Computed values

r2SCAN gives Y2Se3 [Fddd] a calculated lowest direct bandgap of 1.782 eV.
r2SCAN predicts that SrIn2I4 [C2/m] has a calculated lowest direct bandgap of 2.788 eV.
N12-SX predicts that the (100) surface of Hg3STe2 [I-4m2] (8.9 Å film) has a calculated lowest direct bandgap of 1.043 eV.
HSE06 predicts that Ba2SrCl6 [Immm] has a calculated lowest direct bandgap of 6.795 eV.